First-principles data

According to SCAN, scandium aluminum nitride (ScAl5N6) (P3m1) has a harmonic average of the effective mass of holes over crystal directions of 1.469 m0. At the TPSS level, sodium hydride (Fm-3m) (uniaxially strained by -1.2% along [001]) (remark: doubtful) shows a harmonic average of the effective mass of holes over crystal directions of 1.512 m0. At the PBE+D3(BJ) level, Na3AsSe4 (P-421c) (+2.25% biaxial strain in the (001) plane) shows a harmonic average of the effective mass of holes over crystal directions of 0.763 m0. At the DFT-PBEsol level, calcium titanium platinum oxide (Ca2TiPtO6) (C2/m) (+1% (010) biaxial strain, out-of-plane dimension fixed) shows a harmonic average of the effective mass of holes over crystal directions of 2.841 m0, an energy relative to the unstrained structure of 2.528 meV/atom and an average in-plane stress (tensile positive) of 4.064 GPa. According to DFT-PBE, ordered Cs0.5Na0.5Cl (Cmcm) has a harmonic average of the effective mass of holes over crystal directions of 1.605 m0. At the DFT (r2SCAN) level, Ruddlesden–Popper Ba3Zr2O7 (remark: doubtful) shows a harmonic average of the effective mass of holes over crystal directions of 1.495 m0. At the DFT-PBEsol level, InGaS2 (P-6m2) (on the lattice of InGaSe2) shows a harmonic average of the effective mass of holes over crystal directions of 0.624 m0. According to DFT-PBE, Sr2ZrTiO6 (Amm2) (remark: doubtful) has a harmonic average of the effective mass of holes over crystal directions of 1.375 m0. According to DFT-PBEsol, Ba3MgNb2O9 (P-3m1) (remark: doubtful) has a harmonic average of the effective mass of holes over crystal directions of 1.233 m0. According to DFT (r2SCAN), ordered Sn0.25Si0.75C (P-43m) (uniaxially strained by +1.6% along [111]) has a harmonic average of the effective mass of holes over crystal directions of 0.592 m0, an energy relative to the unstrained structure of 4.126 meV/atom and a uniaxial normal stress (compression negative) of 7.075 GPa. According to PBE+D3, ordered GaP0.875As0.125 (Cm) has a harmonic average of the effective mass of holes over crystal directions of 0.212 m0. According to DFT (r2SCAN), Ga2Al3BN6 (P3m1) has a harmonic average of the effective mass of holes over crystal directions of 0.678 m0. At the DFT (LDA) level, AgHgAsS3 (Cc) (-3% biaxial strain in the (001) plane) (remark: doubtful) shows a harmonic average of the effective mass of holes over crystal directions of 0.945 m0. According to GLLB-SC, Cs2HgCl4 (P21) (+1.6% biaxial strain in the (010) plane, other dimensions held) (remark: doubtful) has a harmonic average of the effective mass of holes over crystal directions of 1.749 m0. According to DFT-PBEsol, Ga2GeSiO7 (Cm) (remark: doubtful) has a harmonic average of the effective mass of holes over crystal directions of 2.015 m0. At the DFT (r2SCAN) level, NaGeI3 (Pm-3m) shows a harmonic average of the effective mass of holes over crystal directions of 0.032 m0.